At the one-shot HSE06 on r2SCAN+rVV10 orbitals and geometries level, a free-standing (211) film of 5 cation layers cut from antipolar orthorhombic (Pbca) HfO2 (indexed on a 10.0 × 5.2 × 5.0 Å cell, with 4 × (O replaced by 2 F) on each face per 89 Å² cell) (remark: not checked against measurements) shows a surface energy (mean of both faces, relative to the crystal and free HF and H2O at 0 K) of -0.15 J/m², an energy relative to the bulk monoclinic (P21/c) phase and free HF and H2O at 0 K of 15.2 meV per cation, an energy of the crystal that it was cut from relative to the bulk monoclinic (P21/c) phase of 56.9 meV per cation, an energy change from the bare film (per O replaced by 2 F, taking up HF and giving off H2O, negative if favorable) of -1.937 eV and a change in ionisation energy from the bare film (from the bulk band edge, mean of both faces) of 0.76 eV. At the DFT (r2SCAN) level, Cu on B's site in BN (space group F-43m) (net spin 1 μB at charge -1 and 0 μB at charge -2) (remark: such values missed their lab check) shows a relaxation energy (charge -1, from the geometry of charge -2) of 0.41 eV, a Huang Rhys factor (charge -1, from the geometry of charge -2) of 3.5, an effective phonon energy (charge -1, along the -1/-2 configuration coordinate) of 99 meV, a relaxation energy (charge -2, from the geometry of charge -1) of 0.41 eV, a Huang Rhys factor (charge -2, from the geometry of charge -1) of 3.5 and an effective phonon energy (charge -2, along the -1/-2 configuration coordinate) of 102 meV. At the harmonic transition-state theory on r2SCAN+rVV10//rev-vdW-DF2 level, the reaction SiH2Cl2* → SiHCl2* + H* on Ru/Si-terminated CsCl-type RuSi(110) precovered with 7.2 Cl per nm² (0.97 nm² cell) (remark: the same calculation in rev-vdW-DF2 missed its lab check on clean surfaces' barriers; the layer rearranges into a higher form than its reference, and a lower one may exist; the surface itself rearranges) shows a log10 of the forward rate constant in s⁻¹ (200 °C) of 8.6, a log10 of the forward rate constant in s⁻¹ (300 °C) of 9.4 and a log10 of the forward rate constant in s⁻¹ (400 °C) of 10.0. According to DFT (r2SCAN), the V_Ti–B complex in hexagonal Al1 N1 Ti2 (space group P6_3/mmc) (4 Al and 5 Ti around B, after a single Al atom has migrated from its regular site to one normally occupied by Ti) has a shortest B-Al distance of 2.46 Å, a shortest B-Ti distance of 2.53 Å and a distance of B from the nearest ideal Al site (a vacated one) of 0.67 Å.